Formula  System  Theory  Remark  Result
amorphous In-Ga-Zn oxide (In:Ga:Zn = 1:3:6)  nearest metal to an H on metal at interstitial H (charge -1)  LAK on r2SCAN geometries  such values missed their lab check; a learned potential made the glass; some sites include a lasting rearrangement of the glass; most sites probably have a lower form  size of the quadrupole coupling C_Q of ⁶⁷Zn (mean over 23 sites where that is Zn) 21.2 MHz; size of the quadrupole coupling C_Q of ⁶⁷Zn (lowest of 23 sites where that is Zn) 8.3 MHz; size of the quadrupole coupling C_Q of ⁶⁷Zn (highest of 23 sites where that is Zn) 43.3 MHz; scatter (1σ) of the size of the quadrupole coupling C_Q of ⁶⁷Zn (over 23 sites where that is Zn) 7.9 MHz; size of the quadrupole coupling C_Q of ⁶⁷Zn (mean over the 18 sites where it's bonded to 3 O and 1 H) 22.3 MHz; size of the quadrupole coupling C_Q of ⁶⁷Zn (mean over the 5 sites where it's bonded to 4 O and 1 H) 17.1 MHz
amorphous In-Ga-Zn-O (In:Ga:Zn = 2:3:1)  nearest metal to an H on metal at an O vacancy holding one H (charge -1; with two electrons trapped on metals)  r2SCAN  such values missed their lab check; a learned potential made the glass; some sites may ionize in a larger cell; some sites include a lasting rearrangement of the glass; most sites are probably less stable than at charge +1  size of the quadrupole coupling C_Q of ⁶⁷Zn (mean over 4 sites where that is Zn) 30.1 MHz; size of the quadrupole coupling C_Q of ⁶⁷Zn (lowest of 4 sites where that is Zn) 17.4 MHz; size of the quadrupole coupling C_Q of ⁶⁷Zn (highest of 4 sites where that is Zn) 48.7 MHz; scatter (1σ) of the size of the quadrupole coupling C_Q of ⁶⁷Zn (over 4 sites where that is Zn) 15.3 MHz
amorphous In-Ga-Zn-O (In:Ga:Zn = 2:1:3)  metal with a share of the trapped electrons at an O vacancy (charge 0)  HSE06 on r2SCAN geometries  such values missed their lab check; a learned potential made the glass; some sites may ionize in a larger cell; some sites include a lasting rearrangement of the glass  size of the quadrupole coupling C_Q of ⁶⁷Zn (mean over 7 sites where that is Zn) 24.6 MHz; size of the quadrupole coupling C_Q of ⁶⁷Zn (lowest of 7 sites where that is Zn) 9.5 MHz; size of the quadrupole coupling C_Q of ⁶⁷Zn (highest of 7 sites where that is Zn) 45.6 MHz; scatter (1σ) of the size of the quadrupole coupling C_Q of ⁶⁷Zn (over 7 sites where that is Zn) 12.7 MHz